Simulation summary

Formula	Space group	Case	Theory	Remark	Result
NpAs2	P4/nmm	neutral Np interstitial, 24-atom cell	LDA	doubtful	total spin moment per cell 23.04 Bohr magnetons
hexagonal Mg3RhPd2Ga3	P-62m, no. 189	neutral V(Mg) defect, 27-site supercell, all Δμ = 0 relative to the elemental phases	HSE06	doubtful: it includes the strain energy of another functional's geometry	formation energy E_f 1.77 eV
orthorhombic Cs2PdS2	Cmc21, no. 36	-	PET-OMAD-S (machine-learned potential)	-	polycrystalline shear modulus in the Voigt-Reuss-Hill approximation 7.91 GPa; polycrystalline Young's modulus (Hill) 21.95 GPa; ν_H 0.387; polycrystalline P-wave velocity 2.925 km/s; transverse wave speed c_T in a polycrystalline solid 1.256 km/s; Debye temperature Θ_D from the average sound velocity 137.7 K
triclinic AsNbO4	P-1, no. 2	free-standing 2D crystal, 2 monolayers	r2SCAN+D3(BJ)-ATM	-	electron effective mass 4.16 m0
tetragonal LaYAuZn	P4mm, no. 99	-	r2SCAN+SOC	-	mean density of states in a window of roughly ±0.2 eV centred on E_F 0.756 states/eV per atom; Fermi-surface average of v_F 3.435 10⁵ m/s
monoclinic InGa3Al4As8	C2, no. 5	neutral V(Ga) defect (site 2 of 2), 32-site supercell, all Δμ = 0 relative to the elemental phases	PET-OMat-S (machine-learned potential)	-	formation energy E_f 3.17 eV
cubic Y4Si3	I-43d, no. 220	neutral V(Y) defect, 28-atom host supercell	r²SCAN	-	mean density of states in a window of roughly ±0.4 eV centred on E_F 0.471 states/eV per atom
CoIn2Cu2	Fmmm	-	PBEsol	-	mean density of states in a window of roughly ±0.4 eV centred on E_F 0.857 states/eV per atom; spin polarization around the Fermi energy -54.70 %; maximum site-projected spin moment 1.310 Bohr magnetons
trigonal Ta3Nb2C2N3	P3m1, no. 156	neutral V(N) defect (next to 6 Ta), 40-atom host supercell	PBEsol	-	mean density of states in a window of roughly ±0.4 eV centred on E_F 0.427 states/eV per atom
orthorhombic Hf2N2Se(100) surface	Immm, no. 71	3.6 Å thin film	HSE06	-	electron affinity 3.31 eV
rhombohedral Rh3S8	R-3, no. 148	Se(S) defect (4-fold site), site fraction 1/24	PBEsol	-	mean density of states in a window of roughly ±0.4 eV centred on E_F 0.346 states/eV per atom
Chevrel-phase Mo3Te4	-	P(Te) defect (3-fold site), site fraction 1/16	r2SCAN+SOC	-	substitution energy E_sub 0.97 eV
tetragonal Cd5Se4Te	I-4, no. 82	neutral V(Cd) defect (next to 4 Se), 30-site supercell, all Δμ = 0 relative to the elemental phases	r²SCAN	-	formation energy E_f 3.79 eV
monoclinic Pd6B	C2/c, no. 15	neutral V(B) defect, 42-atom host supercell	r²SCAN	-	mean density of states in a window of roughly ±0.4 eV centred on E_F 1.054 states/eV per atom
monoclinic GaIn3SbP2As	Cm, no. 8	-	OFR2	doubtful: it includes the strain energy of another functional's geometry	ΔE_mix vs. Pm GaIn3P3As and Pm GaIn3Sb3As 28.26 meV/atom
SrPdZnSn2	P4/nmm	(100) surface, 9.1 Å film	r²SCAN	-	E_surf 0.82 J m⁻²